## substitutional N on an O site near the amorphous HfO₂/amorphous InGa₃Zn₂O₈ interface, 5.5 Å into the amorphous HfO2 from interface 1, at a site bonded to 4 Hf
TASK results
remark: one site in one model; shallow levels aren't counted; includes a wider rearrangement of the stack; a more oxidized form may be more stable
stable charge state at the VBM of amorphous InGa₃Zn₂O₈: 5 e
stable charge state with the Fermi level at the conduction band minimum of a-InGa₃Zn₂O₈: -1 e